Computed values

Ru₄YLaP₄ in P4/mmm
functional: r2SCAN meta-GGA
mean Bader basin volume (La): 21.6 Å³
mean Bader basin volume (Y): 14.2 Å³
mean Bader basin volume (Ru): 16.2 Å³
mean Bader basin volume (P): 16.5 Å³

NaHS₃ in P2₁
functional: r2SCAN meta-GGA
mean Bader basin volume (Na): 10.0 Å³
mean Bader basin volume (H): 4.5 Å³
mean Bader basin volume (S): 28.0 Å³